crystal & symmetry & case & theory & defect's donor level, below the conduction-band bottom [eV] & defect's acceptor level, above the valence-band top [eV] & defect's deepest level, from the nearer band edge [eV] \\
\hline
tetragonal Be2GeSiN4 & I-4, no. 82 & Mn replacing Ge & r2SCAN, against HSE06's band edges & 2.61 & 2.84 & 2.11 \\
InAl3As4 & P-43m & Cr on Al's site & r2SCAN, against HSE06's band edges & 1.80 & 1.20 & 0.98 \\